First-principles data

orthorhombic HfWSe5 (Pmn2_1), pressurized to 2.5 GPa / RPBE / electronic DOS in a window of about ±0.4 eV centered on the Fermi energy: 0.446 states/eV per atom
WMoN2 (Cc) / DFT-r2SCAN / electronic DOS in a window of about ±0.4 eV centered on the Fermi energy: 0.315 states/eV per atom
monoclinic Co4B3 (C2/c) / DFT-PBE / electronic DOS in a window of about ±0.4 eV centered on the Fermi energy: 0.949 states/eV per atom / spin polarization near the Fermi level: -24.55 % / highest spin moment of any atom: 0.320 μB
CSi2 (P3m1) / DFT-PBE / electronic DOS in a window of about ±0.4 eV centered on the Fermi energy: 0.183 states/eV per atom
hexagonal W3VS4Se4 (P-6m2) / PBE+D3(BJ) / electronic DOS in a window of about ±0.4 eV centered on the Fermi energy: 0.215 states/eV per atom / spin polarization near the Fermi level: -24.72 % / highest spin moment of any atom: 0.658 μB
trigonal Nb5Mn5Si6 (P31m), pressurized to 2 GPa / DFT-r2SCAN / electronic DOS in a window of about ±0.4 eV centered on the Fermi energy: 0.536 states/eV per atom / spin polarization near the Fermi level: -5.38 % / highest spin moment of any atom: 3.540 μB
monoclinic AgCuIn (Cm), +3% (001) biaxial strain, out-of-plane dimension fixed / DFT-PBEsol / electronic DOS in a window of about ±0.4 eV centered on the Fermi energy: 0.254 states/eV per atom / strain energy E_s: 18.66 meV/atom / mean in-plane stress σ_∥ (positive = tensile): 5.532 GPa
monoclinic Hf5N5O2 (C2/m), uniaxially strained by -0.5% along [010] / vdW-DF2 / electronic DOS in a window of about ±0.4 eV centered on the Fermi energy: 0.121 states/eV per atom / strain energy E_s: 0.421 meV/atom / axial stress under uniaxial loading (tensile positive): -2.217 GPa
monoclinic Pt3Ni5Ge3Si5 (Pm), (001) in-plane biaxial strain of +1% / DFT-PBEsol / electronic DOS in a window of about ±0.4 eV centered on the Fermi energy: 0.298 states/eV per atom / strain energy E_s: 2.057 meV/atom / mean in-plane stress σ_∥ (positive = tensile): 2.504 GPa
MoAsI (Pnma), +1% biaxial strain in the (001) plane, other dimensions held / optB88-vdW / electronic DOS in a window of about ±0.4 eV centered on the Fermi energy: 0.615 states/eV per atom
monoclinic WPt6Al6 (Cm), -3% (001) biaxial strain, out-of-plane dimension fixed / DFT-r2SCAN / electronic DOS in a window of about ±0.4 eV centered on the Fermi energy: 0.358 states/eV per atom
trigonal NiPt (P3m1), spin polarisation off / DFT-PBE (remark: doubtful) / electronic DOS in a window of about ±0.4 eV centered on the Fermi energy: 1.900 states/eV per atom
orthorhombic Si7C4Ge3 (Imm2) / DFT (LDA) / electronic DOS in a window of about ±0.4 eV centered on the Fermi energy: 0.160 states/eV per atom
orthorhombic Cu12Sn3Sb (Pmm2), (001) in-plane biaxial strain of +0.75% / DFT-r2SCAN / electronic DOS in a window of about ±0.4 eV centered on the Fermi energy: 0.231 states/eV per atom / mean in-plane stress σ_∥ (positive = tensile): 0.765 GPa
hexagonal TaNb5N6 (P-6m2), (0001) in-plane biaxial strain of +1.2% / DFT-PBE / electronic DOS in a window of about ±0.4 eV centered on the Fermi energy: 0.226 states/eV per atom / strain energy E_s: 6.520 meV/atom / mean in-plane stress σ_∥ (positive = tensile): 8.197 GPa
monoclinic In2AlN2As (Pm) / rVV10 / electronic DOS in a window of about ±0.4 eV centered on the Fermi energy: 0.120 states/eV per atom
orthorhombic WCoSi (Amm2) / rSCAN / electronic DOS in a window of about ±0.4 eV centered on the Fermi energy: 0.550 states/eV per atom
rhombohedral CsGa7 (R-3m), uniaxially strained by +2% along [0001] / r²SCAN+D3(BJ) / electronic DOS in a window of about ±0.4 eV centered on the Fermi energy: 0.194 states/eV per atom
Cu2Cd5 (P63/mmc), +1.5% uniaxial strain along [0001] / DFT-PBE / electronic DOS in a window of about ±0.4 eV centered on the Fermi energy: 0.261 states/eV per atom
trigonal Sn2Ge3Si7 (P3m1) / rSCAN / electronic DOS in a window of about ±0.4 eV centered on the Fermi energy: 0.094 states/eV per atom
orthorhombic Ni4GeSi (Pmn2_1), uniaxially strained by +1% along [010] / DFT-PBE / electronic DOS in a window of about ±0.4 eV centered on the Fermi energy: 0.435 states/eV per atom
monoclinic AuCu5Sn6 (C2/m), +3% (010) biaxial strain, out-of-plane dimension fixed / BLYP / electronic DOS in a window of about ±0.4 eV centered on the Fermi energy: 0.405 states/eV per atom
cubic Li4NiF7 (F-43m) / DFT-PBEsol (remark: doubtful) / electronic DOS in a window of about ±0.4 eV centered on the Fermi energy: 0.248 states/eV per atom / spin polarization near the Fermi level: 78.54 %
monoclinic Nb4Co7Cu (P2/m), uniaxially strained by +1% along [001] / RPBE / electronic DOS in a window of about ±0.4 eV centered on the Fermi energy: 1.518 states/eV per atom